First-principles data

When Sb on Mg's site in MgZn3Se4 (space group P-43m) (an ordered alloy) is calculated with r²SCAN, the Sb site-projected magnetic moment inside the PAW augmentation sphere, defect charge 0 is 0.31 μB.
When the reaction CH3OH* → CH3* + OH* on Hf/N-terminated HfN(100) is calculated with rev-vdW-DF2 (remark: not checked against measurements), the reaction energy relative to isolated adsorbed species, without coadsorbate interactions is -2.03 eV.
When the reaction Sb(CH3)3(g) → Sb(CH3)2* + CH3* (dissociative adsorption) at the two atoms of one dimer (bare Ge and bare Ge) on otherwise H-covered Ge(001)-2×1 (2.56 nm² cell) is calculated with HSE06-D3(BJ)//r2SCAN+rVV10 with a ωB97M-V cluster correction (remark: r2SCAN+rVV10 missed its lab check on barriers; one fragment hasn't reached its own site; other bonds change too), the ΔE‡_rev is 2.32 eV.
When Tc on the Zr site (Tc_Zr) in m-zirconium oxide (net spin 2 μB at charge -3 and 1 μB at charge -4, in a metastable form at charge -3) is calculated with HISS (remark: one charge is never the lowest (negative U); one vibration describes it poorly; the host also self-traps holes; such values missed their lab check), the emission FWHM at 0 K for hole capture in charge state -4 is 0.40 eV.
When Ge–Ge bond oxidation in GeH(GeH₃)₂-GeH₃ (a germanium cluster model) by H₂SO₅ in aqueous solution (3 further explicit waters, etchant at 1 mol/L, its parts already together, one-step oxidation) is calculated with r2SCAN-D4/SMD//B3LYP-D4 (remark: this method missed its lab check), the relative Gibbs energy of the pre-reactive complex (25 °C, separated reactants as zero) is 29.3 kJ/mol, the Gibbs energy barrier ΔG‡ from separated reactants, Ge-Ge and O-O rupture with 2 Ge-O bonds formed, 25 °C is 83.2 kJ/mol and the ΔG(separated reactants → product complex) at 25 °C is -336.4 kJ/mol.
When the reaction Zr(NMe2)2* + 2 F* → Zr vacancy + ZrF2(NMe2)2(g) at a top Zr atom (originally bonded to 6 F; already out on the surface, 6.4 Å from its lattice site) on fluorinated monoclinic ZrO2(-111), with 18.0 F per nm² (in a rebuilt form of the surface, 1.33 nm² cell) is calculated with HSE06-D3(BJ)//r2SCAN+rVV10 (remark: not checked against measurements; includes a rearrangement of the surface; the surface has many rebuilt forms, and lower ones may exist; the surface is metastable, as it has a lower form), the energy cost of releasing the etch product from the surface into the gas phase is 3.05 eV.
When a free-standing ZrO₂ slab (parent phase: polar orthorhombic Pca21, orientation: (010), cation layers: 6) (polar axis c, 2×1 cell, bare, doped with 1 Sr for Zr and 1 O vacancy per 54 Å² cell, dopants in the middle layers) is calculated with r2SCAN+rVV10 (remark: not checked against measurements; includes a rearrangement of a face), the solution energy with chemical potentials set by B1 SrO and m-ZrO₂ is -0.214 eV per Sr and the absolute value of the change in the vacuum potential jump on dopant incorporation is 1.19 eV.
When the aqueous equilibrium [Hf(OH)4(H2O)2] + C5H9NO4 ⇌ [Hf(C5H7NO4)(OH)2(H2O)2] + 2 H2O (ligand, in any protonation state: L-glutamate) is calculated with PBE0-D3(BJ)/SMD//B3LYP-D4 with no outer waters (remark: not checked against measurements, and ωB97M-V/SMD's mean absolute error on binding constants is 9.3 log units), the log K at 25 °C is 8.1.
We ran ωB97M-V//ωB97X-D3(BJ) on the gas-phase ion-pair formation e⁻ + Co(CO)2(NO)(NMe3) → Co(CO)2(NO)⁻ + NMe3⁺ + e⁻ (remark: not checked against measurements; spin-contaminated) and found that its thermochemical reaction threshold ΔE(0 K) is 7.26 eV.
When an O vacancy with one H 4.1 Å away (charge 0; as H on metal; the missing O was bonded to 2 In and 1 Zn; the metals nearest to the vacant site are In at 1.8 Å, In at 1.9 Å, Zn at 2.2 Å, Zn at 2.5 Å and In at 3.5 Å) in amorphous InGaZnO4 of low density (5.24 g/cm³) is calculated with HSE06 (remark: not checked against measurements; a learned potential made the glass), the energy above the average of the two neighbouring charge states (positive values indicate a form that is never stable) is 1.41 eV.
When HfO₂:Al,Sc (P21/c monoclinic), Al on 3.12% and Sc on 3.12% of cation sites, compensating vacancies on 1.56% of O sites (stress-free, one quasi-random Hf30AlScO63 cell) is calculated with LDA (remark: not checked against measurements), the average high-frequency dielectric constant ε∞ is 4.92.
We ran r²SCAN on an O atom (bonded to 1 Ga and 2 Zn; 2.86 Å from the defect) at interstitial H (charge -1; as H on metal; nearest metals In at 1.8 Å, Zn at 2.1 Å, Ga at 2.7 Å, Zn at 3.1 Å and Ga at 3.5 Å) in amorphous 3:2:1 indium-gallium-zinc oxide (remark: such values missed their lab check; a learned potential made the glass; usually not the lowest form at this charge) and found that its C_Q(¹⁷O) is 4.73 MHz and its asymmetry parameter η of the electric field gradient tensor is 0.15.